r²SCAN run on In2Cu (C2/c) finished: ρ = 8.001 g/cc, average distance from each atom to its closest neighbor = 2.822 Å, unit cell dimension a = 4.686 Å, lattice parameter b = 9.919 Å, unit cell dimension c = 5.731 Å, lattice angle β of the conventional cell = 114.0 degrees
r²SCAN run on RbVBr6 (C2/m) finished: ρ = 3.712 g/cc, average distance from each atom to its closest neighbor = 2.580 Å, unit cell dimension a = 10.39 Å, lattice parameter b = 7.439 Å, unit cell dimension c = 8.763 Å, lattice angle β of the conventional cell = 125.6 degrees
r²SCAN run on Pb2Sn2Se2STe (Pmmm) finished: ρ = 6.952 g/cc, average distance from each atom to its closest neighbor = 3.015 Å, unit cell dimension a = 4.325 Å, lattice parameter b = 6.192 Å, unit cell dimension c = 8.647 Å, mean nearest-neighbour (NN) distance of selenium for a coordination number of 6 = 3.072 Å
GGA-PBEsol run on Sn3PbO6 (R3) finished: ρ = 6.145 g/cc, average distance from each atom to its closest neighbor = 2.106 Å, unit cell dimension a = 5.469 Å, mean nearest-neighbour (NN) distance of lead for a coordination number of 3 = 2.182 Å, mean nearest-neighbour (NN) distance of tin for a coordination number of 3 = 2.127 Å
r²SCAN run on KRb3Ag2Sb2 (Pm) finished: ρ = 4.219 g/cc, average distance from each atom to its closest neighbor = 3.193 Å, unit cell dimension a = 6.742 Å, lattice parameter b = 6.466 Å, unit cell dimension c = 7.040 Å, lattice angle β of the conventional cell = 104.6 degrees
r²SCAN run on HfTiSe4 (P2_1) finished: ρ = 6.758 g/cc, average distance from each atom to its closest neighbor = 2.582 Å, unit cell dimension a = 6.307 Å, lattice parameter b = 6.510 Å, unit cell dimension c = 6.569 Å, lattice angle β of the conventional cell = 98.92 degrees
r²SCAN run on Y4ZrAl5 (P4/mmm) finished: ρ = 4.280 g/cc, average distance from each atom to its closest neighbor = 3.036 Å, unit cell dimension a = 3.605 Å, unit cell dimension c = 17.37 Å, mean distance between the zirconium site and the 8 closest atoms = 2.912 Å
r²SCAN run on GaAl2As3 (I-4m2) finished: ρ = 4.223 g/cc, average distance from each atom to its closest neighbor = 2.455 Å, unit cell dimension a = 4.016 Å, unit cell dimension c = 16.99 Å, mean distance between the arsenic site and the 4 closest atoms = 2.457 Å
r2SCAN+D3(BJ) run on La2SeO5 (Aem2) finished: ρ = 5.490 g/cc, average distance from each atom to its closest neighbor = 1.981 Å, unit cell dimension a = 11.17 Å, lattice parameter b = 16.60 Å, unit cell dimension c = 5.700 Å, mean first-shell distance at the La site = 2.322 Å
r²SCAN run on TiNiCuAl (F-43m), -0.5% (001) biaxial strain finished: ρ = 6.368 g/cc, average distance from each atom to its closest neighbor = 2.556 Å, minimum first-shell distance around Cu = 2.556 Å, longest Cu–X distance (X = first-shell neighbor) = 2.556 Å, (001) out-of-plane strain = 0.663 %
r²SCAN run on AgCuZn2 (Pmmn) finished: ρ = 8.924 g/cc, average distance from each atom to its closest neighbor = 2.625 Å, unit cell dimension a = 4.346 Å, lattice parameter b = 5.462 Å, unit cell dimension c = 4.738 Å, mean distance between the silver site and the 12 closest atoms = 2.726 Å
r²SCAN run on KSc2NbO6 (C2/m) finished: ρ = 4.204 g/cc, average distance from each atom to its closest neighbor = 2.034 Å, unit cell dimension a = 12.12 Å, lattice parameter b = 5.358 Å, unit cell dimension c = 8.103 Å, lattice angle β of the conventional cell = 107.3 degrees
r²SCAN run on LaCr2SiGeC (P4mm) finished: ρ = 6.401 g/cc, average distance from each atom to its closest neighbor = 2.323 Å, mean nearest-neighbour (NN) distance of silicon for a coordination number of 14 = 2.941 Å, mean nearest-neighbour (NN) distance of germanium for a coordination number of 14 = 2.968 Å
GGA-PBEsol run on Sr2GeAl7 (P-4m2) finished: ρ = 3.320 g/cc, average distance from each atom to its closest neighbor = 2.782 Å, unit cell dimension a = 4.477 Å, unit cell dimension c = 10.90 Å, mean distance between the germanium site and the 4 closest atoms = 2.638 Å
r²SCAN run on ScHfSbO6 (P312) finished: ρ = 6.718 g/cc, average distance from each atom to its closest neighbor = 2.023 Å, unit cell dimension a = 5.263 Å, unit cell dimension c = 4.547 Å, mean distance between the scandium site and the 6 closest atoms = 2.164 Å
r²SCAN run on YAuC2 (Amm2) finished: ρ = 8.709 g/cc, average distance from each atom to its closest neighbor = 1.883 Å, unit cell dimension a = 3.549 Å, lattice parameter b = 4.595 Å, unit cell dimension c = 7.246 Å, mean distance between the gold site and the 4 closest atoms = 2.231 Å
r²SCAN run on Ag2InGaO4 (P-6m2) finished: ρ = 7.230 g/cc, average distance from each atom to its closest neighbor = 2.078 Å, unit cell dimension a = 3.128 Å, unit cell dimension c = 25.16 Å, mean distance between the silver site and the 2 closest atoms = 2.092 Å
r²SCAN run on Nb3RuCN2 (Immm) finished: ρ = 8.484 g/cc, average distance from each atom to its closest neighbor = 2.126 Å, unit cell dimension a = 4.358 Å, lattice parameter b = 4.368 Å, unit cell dimension c = 8.632 Å, mean distance between the ruthenium site and the 4 closest atoms = 2.172 Å
r²SCAN run on LaCuAl3 (I4mm) finished: ρ = 4.803 g/cc, average distance from each atom to its closest neighbor = 2.599 Å, unit cell dimension a = 4.291 Å, unit cell dimension c = 10.64 Å, mean distance between the copper site and the 5 closest atoms = 2.463 Å
r²SCAN run on ZrRuNiZn (Pmmm) finished: ρ = 9.070 g/cc, average distance from each atom to its closest neighbor = 2.655 Å, unit cell dimension a = 3.427 Å, lattice parameter b = 4.055 Å, unit cell dimension c = 4.167 Å, mean distance between the zirconium site and the 14 closest atoms = 2.850 Å
r²SCAN run on Ta3TiCN3 (P4mm) finished: ρ = 12.73 g/cc, average distance from each atom to its closest neighbor = 2.150 Å, unit cell dimension a = 3.096 Å, unit cell dimension c = 8.773 Å, mean distance between the tantalum site and the 6 closest atoms = 2.194 Å
r²SCAN run on Zr4CN3 (Pmmm) finished: ρ = 7.055 g/cc, average distance from each atom to its closest neighbor = 2.297 Å, unit cell dimension a = 3.268 Å, lattice parameter b = 4.610 Å, unit cell dimension c = 6.546 Å, mean distance between the zirconium site and the 6 closest atoms = 2.310 Å
r²SCAN run on VP (P-6m2) finished: ρ = 5.133 g/cc, average distance from each atom to its closest neighbor = 2.390 Å, unit cell dimension a = 3.123 Å, unit cell dimension c = 3.138 Å, mean nearest-neighbour (NN) distance of vanadium for a coordination number of 6 = 2.390 Å [measured: VP (P63/mmc): density = 5 g/cm³ (specific gravity)]
GGA-PBEsol run on Ba4Tl3InSb4 (Cm) finished: ρ = 6.609 g/cc, average distance from each atom to its closest neighbor = 3.167 Å, unit cell dimension a = 23.73 Å, lattice parameter b = 4.802 Å, unit cell dimension c = 8.305 Å, lattice angle β of the conventional cell = 110.5 degrees